Calculated properties

Task: estimate the PBEsol on HSE06 geometries result for W on Ti's site in rutile TiO2 (space group P42/mnm) (charge +1, spin 1/2, about D2h symmetry, nucleus: W with 6 O at 1.91 to 1.98 Å, part of the defect and with the most spin) (remark: transition-metal guests' couplings missed their lab check; much of the isotropic part may be the PAW potential's error; the PAW potential made test molecules' isotropic parts too large; the orbital term is left out, and may be large; the isotropic part lacks core polarization).
Answer: isotropic hyperfine parameter a for ¹⁸³W -21.1 MHz

Task: estimate the CCSD(T)//ωB97X-D3(BJ) result for the gas-phase dissociative electron attachment e⁻ + YEtCl2 → YCl2 + C2H5⁻ (remark: not checked against measurements).
Answer: 0 K thermochemical threshold energy 3.04 eV

Q: What does HISS give for Na$_{\mathrm{i}}$ in quartz (silica) (space group P3$_2$21) (spin magnetic moments of 0 and 1 μB in charge states +1 and 0, respectively) (remark: one charge is never the lowest (negative U); one vibration describes it poorly; from an extrapolated curve; such values missed their lab check)?
A: The S (q = 0, from the q = +1 geometry) is 110.

Task: estimate the r2SCAN meta-GGA result for a V$_{\mathrm{O}}$-Na$_{\mathrm{Zn}}$ pair in zinc oxide (ZnO) (charge -1, atom: O with 3 Zn at 1.92 to 1.93 Å and 1 Na at 2.17 Å, 2.2 Å from the defect) (remark: the vacancy's electrons may be shared out unevenly).
Answer: ground-state q$_{Bader}$(O) -1.30 e and change in O Bader charge relative to the perfect crystal -0.03 e

Task: estimate the harmonic transition-state theory on RPBE//rev-vdW-DF2 result for the reaction SiH2N(C(CH3)(NCH3))(CH3)* → Me-amd* + SiH2* on Co/Si-terminated CoSi(100) (Me-amd: N,N'-dimethylacetamidinate).
Answer: 200 °C forward rate constant, log10(k/s⁻¹) 11.1, 300 °C forward rate constant, log10(k/s⁻¹) 11.4, 400 °C forward rate constant, log10(k/s⁻¹) 11.6 and log10 k$_b$ (s⁻¹ per site, unit coverages) at 300 °C 7.9

Q: What does ωB97M-V/SMD//B3LYP-D4 with no outer waters give for [ScF$_5$(H$_2$O)]2− in water (S = 0 state in an octahedral environment)?
A: The orbital energy of the HOMO is -11.091 eV, the LUMO eigenvalue (state may have diffuse character) is 0.857 eV, the ΔE$_{solv}$ (continuum model) is -929.3 kJ mol⁻¹ and the dipole moment μ about the centre of mass is 8.48 D.

Task: estimate the rev-vdW-DF2//r²SCAN+rVV10 result for atomic Cl adsorbed on hydroxylated β-Ga2O3(010), with 5.8 terminal OH and 5.8 bridging OH per nm² (surface coverage 0.73 /nm²) (remark: not checked against measurements).
Answer: E$_{ad}$ (negative values indicate attraction to the surface) -0.99 eV and E$_{ad}$ referenced to 0.5 Cl$_2$ 0.43 eV

Task: estimate the ωB97M-V without VV10//ωB97X-D3(BJ) result for gaseous MoCp2F (name: bis(cyclopentadienyl)fluoromolybdenum) (remark: not checked against measurements).
Answer: orientationally averaged static electronic polarizability 20.4 Å³

Task: estimate the RPBE on rescaled rev-vdW-DF2 geometries result for a single B_Al defect 2.8 Å beneath the Al-terminated RuAl(100) surface (remark: the same calculation in rev-vdW-DF2 missed its lab check on pure metals).
Answer: substitutional impurity formation energy (μ_B set by gaseous BH$_3$ minus 3/2 H$_2$, μ_Al by bulk solid Al) 1.55 eV and ΔE$_{seg}$ (this site minus the equivalent site at 5.8 Å depth) 0.27 eV

Q: What does RPBE-D3//r²SCAN+rVV10 give for HCl adsorbed on hydroxylated monoclinic ZrO2(001), with 7.5 bridging OH per nm² (coverage 0.93 per nm², reacted: split into Cl (on Zr) and H (on O), 1 Cl-H bond opened) (remark: not checked against measurements; other products may be lower)?
A: The reactive adsorption energy E$_{ads}$ vs. gas-phase adsorbate (more negative = stronger binding) is -1.17 eV.

Task: estimate the HISS + one-dimensional multiphonon theory with HSE06 coupling result for Ni$_{\mathrm{i}}$ in gallium nitride (GaN) (spin magnetic moments of 2 and 1 μB in charge states +2 and +1, respectively) (remark: the carrier changes its orbital on the way; depends on where the coupling is taken; such values missed their lab check badly, and real capture can be far faster).
Answer: direct MPE hole capture cross section at 300 K (initial charge +1) 3.7e-17 cm²

Q: What does r²SCAN+rVV10//rev-vdW-DF2 give for NH$_3$(ads) → NH$_2$(ads) + H(ads) on tetragonal MoSi$_2$(110) (Mo/Si termination) (remark: not checked against measurements)?
A: The reaction energy relative to isolated adsorbed species, without coadsorbate interactions is 0.11 eV.

Task: estimate the DFT (PBEsol) result for Sc$_{\mathrm{Zn}}$ in indium gallium zinc oxide (ZnInGaO$_4$) (space group R3m) (ordered structure, +1 charge state).
Answer: Sc–O distance to the 3 nearest O neighbors 2.01 Å, Sc–O stretching force constant for the 3 nearest O neighbors 8.8 eV/Å², interatomic distance r(Sc–O) to the 4th closest O atom 2.01 Å, Sc–O stretching force constant for the 4th nearest O atom 7.7 eV/Å², interatomic distance r(Sc–O) to the 5th closest O atom 2.31 Å and Sc–O stretching force constant for the 5th nearest O atom 0.5 eV/Å²

Task: estimate the ωB97X-D3(BJ) result for gaseous Ru(C2H4)(CO)⁺ (doublet, cation of: carbonyl(ethylene)ruthenium).
Answer: smallest ruthenium–carbon internuclear separation (central atom to ligand) 1.835 Å, maximum Ru–C distance (central atom to ligand) 2.103 Å and C-Ru-C2H4 angle 92 degrees

Task: estimate the optB88-vdW//r²SCAN+rVV10 result for the reaction HfCl4 → HfCl3* + Cl* on Co(0001) precovered with one monolayer of H in threefold fcc hollows (in-plane cell area 0.84 nm²) (remark: r2SCAN+rVV10 missed its lab check on barriers; a higher saddle may lie on the way).
Answer: activation barrier relative to the adsorbed state 0.99 eV and E$_{TS}$ relative to the separated reactants 0.43 eV

Q: What does r²SCAN+rVV10 give for a free-standing (111) film of 5 cation layers cut from monoclinic (P21/c) HfO2 (at +1.5% biaxial strain, bare) (remark: this method missed its lab check)?
A: The (d_1,2 − d$_{bulk}$)/d$_{bulk}$ for cation planes numbered from the surface (mean over both sides of the slab) is -0.4 % and the (d_2,3 − d$_{bulk}$)/d$_{bulk}$ for cation planes numbered from the surface (mean over both sides of the slab) is 0.1 %.

Task: estimate the a mean-field microkinetic model on r²SCAN+rVV10//rev-vdW-DF2 (worse than guessing on published processes) result for the thermal ALD cycle Mo(CO)6 / purge / O3 / purge for Mo on Mo(321) (doses: 10 Pa for 2 s then 100 Pa for 10 s, with 5 s purges) (remark: this model missed its lab check; every site acts as a step edge in the model; the model has no sink for the precursor's carbon, so any that stays limits growth; saturation is unsure, as dense layers rebuild the surface; unlimited, CVD-like growth from an endless supply of gas, with solid MoO2 favoured; the precursor alone deposits more if its residues can form a compound).
Answer: net Mo loading per cycle at T = 200 °C 23 atoms/nm²

Q: What does RPBE on rescaled r²SCAN geometries give for a neutral Nb vacancy in NbN (space group P-6m2) (removed Nb referred to the pure element) (remark: not checked against measurements)?
A: The formation energy is 3.1 eV.

Q: What does r²SCAN+rVV10 give for a coherent epitaxial W layer on clean TiC(100) (remark: this method missed its lab check on wetting)?
A: The ΔE$_f$ (ML 1) per atom vs. unstrained bulk metal, negative for wetting is 1.80 eV, the layer 2 addition energy per atom, relative to the equilibrium bulk metal is 0.01 eV, the layer 3 addition energy per atom, relative to the equilibrium bulk metal is 0.47 eV, the change in surface energy on adding the first monolayer, relative to the bulk metal is 3.09 J/m^2 and the monolayer binding energy per adatom, relative to atoms in vacuum, for the first ML (> 0 if bound) is 6.55 eV.

Task: estimate the HSE06 hybrid DFT result for B on Si's site next to interstitial H in 4H-SiC (space group P63mc) (4H polytype, charge -1, spin 1/2, on the hexagonal site of Si, about C3v symmetry, nucleus: C with 1 H at 1.09 Å and 3 Si at 1.85 Å, 2.8 Å from the atom with the most spin).
Answer: isotropic ¹³C hyperfine coupling constant 29.4 MHz, dipolar part of the ¹³C hyperfine interaction, (A∥ − A$_{iso}$)/2 3.35 MHz, spin-up minus spin-down electron count in the atom's Voronoi cell 0.027 electrons, integrated s spin density inside the atomic PAW sphere 0.004 electrons and l = 1 component of the spin population in the atom's PAW sphere 0.018 electrons

Q: What does r²SCAN+rVV10 give for the reaction Si2H6(g) → Si2H5* + H* (dissociative adsorption) at the two atoms of one dimer (bare Ge and bare Ge) on clean Ge$_{0.875}$Sn$_{0.125}$(001)-(2×1) strained to Ge (−1.9%) (in-plane supercell area 2.56 nm²) (remark: one random arrangement of the alloy)?
A: The Si-Ge internuclear distance across the new bond in the optimized product structure is 2.39 Å and the H-Ge internuclear distance across the new bond in the optimized product structure is 1.54 Å.

Q: What does r2SCAN meta-GGA give for the Al adatom on Al-terminated L12 Al3Sc(210) (ideal cut, lowest-energy termination) (remark: this method missed its lab check on pure metals' adatoms; this ideal face wouldn't be stable in equilibrium)?
A: The diffusion barrier E$_m$ along [001] is 0.12 eV, the hopping barrier across [001] is 1.85 eV and the migration energy perpendicular to [001] referenced to the lowest metastable state on the path is 1.79 eV.

Q: What does rev-vdW-DF2 give for BH* on F-precovered Ir(211), 14.6 F nm⁻² (slab cell with a surface area of 1.09 nm²) (remark: the layer rearranges into a higher form than its reference, and a lower one may exist; the layer has a lower arrangement that the search missed)?
A: The shortest B–Ir bond length between adsorbate and surface is 2.10 Å and the intra-adsorbate B–H bond length is 1.19 Å.

Q: What does r²SCAN-D4//ωB97X-D3(BJ) give for gaseous AsEt (name: ethylarsenic)?
A: The adiabatic ionisation potential (AIP) is 8.53 eV.